In experiments on SrCu2O2 (I41/amd), the band gap is 3.3 eV (298 K). When SrCu$_{2}$O$_{2}$ (I4$_{1}$/amd) is calculated with HSE06 hybrid DFT, the computed largest E$_{g}$ near the Fermi energy is 3.224 eV and the computed energy separation between the highest filled and lowest empty states is 3.224 eV. We ran MACE-MPA-0 (machine-learned potential) on K on the Sr site ($\mathrm{K_{Sr}}$) (3-fold site) in Sr$_{7}$H$_{12}$Cl$_{2}$ (P$\bar{6}$) (1 of 14 replaced) and found that its substitution energy is 0.8 eV. When InSnBi (I4mm) is calculated with HSEsol, the computed bandgap energy is 0.0 eV. We ran HSE03+SOC on a neutral B interstitial defect ($\mathrm{B_{i}}$) in Ta$_{5}$Al$_{3}$ (Fmmm) (supercell of 32 atoms) and found that its density of states within about 0.4 eV of the Fermi energy is 0.412 states/eV per atom. When BeCdHgTe$_{3}$(010) (Cm) (d$_{slab}$ = 10.9 Å) is calculated with HISS+SOC, the computed bandgap energy is 2.2 eV. We ran r2SCAN+SOC on a neutral S-on-Se antisite defect ($\mathrm{S_{Se}}$) in Cd$_{2}$SSe (Pmmn) (32-atom simulation cell, with respect to the elemental phases) (remark: doubtful: it includes the strain energy of another functional's geometry) and found that its E$_{f}$ is -0.2 eV. We ran DFT-LDA on Mg$_{2}$Ga$_{2}$S$_{2}$Se$_{3}$ (P$\bar{3}$m1) (remark: doubtful: it includes the strain energy of another functional's geometry) and found that its ΔE$_{f}$ is -1.0 eV/atom. When Ti$_{2}$MoCu(110) (P4/mmm) (d$_{slab}$ = 8.9 Å) is calculated with DFT (PBEsol), the workfunction is 4.5 eV.